Simulation summary

* Tl$_{5}$SbSe$_{6}$ (C2/m): r²SCAN+rVV10 real part of the dielectric function at 633 nm 15, ε$_{2}$ at 633 nm 16
* Sn$_{2}$ScCuS$_{5}$ (Cmc2$_{1}$): r²SCAN ΔE(VB1–VB2) 0.00 eV